Computed values

## alpha-quartz SiO$_2$, v$_{\mathrm{O}}$–As$_{\mathrm{Si}}$, charge 0, spin 1/2, about C1 symmetry, nucleus: O with 1 Si at 1.62 Å and 1 As at 1.77 Å, 3.42 Å from the atom with the most spin
DFT-HSE06 results
smallest-magnitude principal value of the ¹⁷O hyperfine tensor: 7.71 MHz
¹⁷O A-tensor eigenvalue of intermediate magnitude: 13.2 MHz
¹⁷O HFC principal value A$_{ii}$ (greatest in magnitude): 15.7 MHz
core spin-polarisation contribution to A$_{iso}$(¹⁷O): 0.57 MHz

## monoclinic HfO2 (P21/c), Ru on Hf's site, charge -3, spin 1/2, about C1 symmetry, nucleus: O with 3 Hf at 2.02 to 2.12 Å, 2.99 Å from the atom with the most spin
DFT-HSE06 results
remark: this charge is never the stable one
smallest-magnitude principal value of the ¹⁷O hyperfine tensor: -8.28 MHz
¹⁷O A-tensor eigenvalue of intermediate magnitude: -8.48 MHz
¹⁷O HFC principal value A$_{ii}$ (greatest in magnitude): -18.1 MHz
core spin-polarisation contribution to A$_{iso}$(¹⁷O): 2.29 MHz